Calculated properties

CoBe3Al2 (No. 166), (0001) slab / RPBE (remark: on the Al side of (0001), nearest to Al and Co) / barrier to splitting gaseous H2O in RPBE: 0.10 eV / barrier to splitting adsorbed H2O in RPBE: 0.43 eV / transition-state energy for splitting H2O in RPBE: 0.10 eV / energy of H2O's fragments side by side in RPBE: -1.19 eV